Computed values

Formula & Symmetry & Case & Method & Remark & Result \\
\hline
HfNb$_{2}$Sn & P2$_{1}$/m & (100)-oriented surface, t$_{film}$ = 8.5 Å & hybrid DFT (HSE06) & - & computed E$_{gap}$ 0.0 eV \\
Hf$_{3}$PtAl$_{3}$Ge$_{2}$ & P-62m & (10-10)-oriented surface, t$_{film}$ = 17.6 Å & SevenNet-0 (machine-learned potential) & - & surface energy γ 1.4 J m-2 \\
bcc Nb & - & - & HSE12s & - & mean density of states in a window of roughly ±0.4 eV centred on E$_{F}$ 1.242 states/eV per atom \\
Ti$_{8}$C$_{3}$N$_{4}$ & C2/m & - & optB88-vdW & - & mean density of states in a window of roughly ±0.4 eV centred on E$_{F}$ 0.347 states/eV per atom \\
CrIr$_{5}$ & Amm2 & - & DFT (r2SCAN) & - & computed E$_{gap}$ 0.0 eV \\
scheelite-type BaWO$_{4}$ & I4$_{1}$/a & iridium incorporated on the tungsten sublattice, substituted fraction x = 1/4 & DFT-PBEsol & - & substitutional energy 8.3 eV \\
PbSnSe$_{2}$ & P-1 & neutral lead vacancy (site 1 of 2), 24-atom cell, μ$_{i}$ = μ$_{i}$(pure element) & DFT (r2SCAN) & doubtful: the cells may differ in a second way, such as a distortion that only some of them made, so their differences needn't come from the stated change & formation energy 1.2 eV \\
ScCuSnS3 & P21/m & Zn substituting for Cu, 1 in 6 & DFT-PBEsol & - & substitutional energy 0.4 eV \\
ScIrAl$_{2}$ & Cmcm & - & SevenNet-0 (machine-learned potential) & - & formation enthalpy -0.9 eV per atom \\
Mo2Al & P-3m1 & (10-11) surface, 4.4 Å film & DFT (r2SCAN) & - & surface energy γ 2.5 J m-2 \\
Hf$_{4}$O & C2/c & tantalum incorporated on the hafnium sublattice (14-fold site), substituted fraction x = 1/24 & optB88-vdW & doubtful: it includes the strain energy of another functional's geometry & substitutional energy 0.8 eV \\
rock-salt NpS & - & (001)-oriented surface, t$_{film}$ = 8.1 Å & DFT (LDA) & doubtful: the cell isn't fully relaxed & mean density of states in a window of roughly ±0.2 eV centred on E$_{F}$ 3.665 states/eV per atom; spin polarization around the Fermi energy 88.77 %; largest single-site spin moment (m$_{max}$) 3.340 μB \\